We ran PBEsol on Ge5SiN8 [I-4] (+1% biaxial strain in the (001) plane, other dimensions held) and found that its conduction-band effective mass is 0.23 m_0.